DFT results

When the LaIrO3(100) surface (Pnma) (terminated by 2 O, with La beneath) is calculated with r2SCAN meta-GGA, the surface energy is 1.50 J/m².

We ran r2SCAN meta-GGA on the (111) surface of Sc3GaC (Pm-3m) (ending in half a plane of C over Sc3Ga) and found that its surface energy is 2.23 J/m².

When the B2 PdBe(110) surface (Pm-3m) (PdBe-terminated, with PdBe beneath) is calculated with r2SCAN meta-GGA, the surface energy is 1.79 J/m².

When the Sc4Bi2O(001) surface (I4/mmm) (Sc-terminated, with Bi beneath) is calculated with r2SCAN meta-GGA, the surface energy is 0.52 J/m².

We ran r2SCAN meta-GGA on the Sr2MgH6(01-11) surface (P-3m1) (terminated by 2 H, with H beneath) and found that its surface energy is 0.53 J/m².

When the Ti3N(11-23) surface (R-3c) (terminated by a half-occupied layer of N, with 2 Ti beneath) is calculated with r2SCAN meta-GGA, the surface energy is 2.23 J/m².

We ran r2SCAN meta-GGA on the GdCuO2(01-15) surface (R-3m) (terminated by a half-occupied layer of Cu, with GdO2 beneath) and found that its surface energy is 1.08 J/m².

When the (10-10) surface of Fe5Ge (P-3m1) (ending in 2 Fe over FeGe) is calculated with r2SCAN meta-GGA, the surface energy is 2.33 J/m².

We ran r2SCAN meta-GGA on the (101) surface of tetragonal zircon BiVO4 (I41/amd) (ending in Bi over 2 O) and found that its surface energy is 0.47 J/m².

When the 3R-silver nickelate(0001) surface (R-3m) (terminated by a half-occupied layer of Ag, with O beneath) is calculated with r2SCAN meta-GGA, the surface energy is 1.57 J/m².

We ran r2SCAN meta-GGA on the (20-1) surface of Cr2VTe4 (C2/m) (ending in Te over Cr, Te and V) and found that its surface energy is 0.28 J/m².

When the (210) surface of MgB4O7 (Cmcm) (ending in BO (out of B3O6) over BO, B2O5 (out of B3O6) and Mg) is calculated with r2SCAN meta-GGA, the surface energy is 0.92 J/m².

We ran r2SCAN meta-GGA on the Ti5GeSb2(100) surface (I4/mcm) (Ti-terminated, with Sb beneath) and found that its surface energy is 1.54 J/m².

We ran r2SCAN meta-GGA on the (101) surface of LaNiRhSbP (P4/nmm) (ending in La over NiP) and found that its surface energy is 1.17 J/m².

We ran r2SCAN meta-GGA on the Eu2Os3B5(20-1) surface (C2) (terminated by a half-occupied layer of B, with Eu beneath) and found that its surface energy is 1.85 J/m².

When the (010) facet of iron arsenic sulfide (FeAsS) (P21/c) (AsS-terminated, with Fe beneath) is calculated with r2SCAN meta-GGA, the surface energy is 1.29 J/m².

When the (100) surface of NdTiO3 (Pnma) (ending in 2 O over Nd) is calculated with r2SCAN+U, the surface energy is 1.33 J/m².

When the CaZnGe(0001) surface (P-6m2) (terminated by a half-occupied layer of Ca, with ZnGe beneath) is calculated with r2SCAN meta-GGA, the surface energy is 0.90 J/m².

When the alpha-Ti2Se(010) surface (Ti-terminated, with TiSe beneath) is calculated with r2SCAN meta-GGA, the surface energy is 1.42 J/m².

We ran r2SCAN meta-GGA on the corundum-type Mg4Nb2O9(0001) surface (Mg-terminated, with 3 O beneath) and found that its surface energy is 1.21 J/m².

We ran r2SCAN meta-GGA on the (10-10) surface of ScOsGe (P-62m) (ending in Sc over Ge) and found that its surface energy is 2.26 J/m².

When the Tb3Tl5(111) surface (Cmcm) (Tl-terminated, with Tl and Tb beneath) is calculated with r2SCAN meta-GGA, the surface energy is 0.78 J/m².

We ran r2SCAN meta-GGA on the (010) surface of ZrPt (Cmcm) (ending in Zr over Pt) and found that its surface energy is 1.73 J/m².

When the (010) facet of strontium germanate (SrGeO3) (P-1) (terminated by 3 O, with 2 Sr beneath) is calculated with r2SCAN meta-GGA, the surface energy is 0.44 J/m².